[DFT (PBEsol)] PdHf3 in Pm-3n, No. 223: Poisson's ratio (Hill average) = 0.377, longitudinal speed of sound in a polycrystal = 3.690 km/s, transverse speed of sound in a polycrystal = 1.639 km/s, elastic Debye temperature = 205.8 K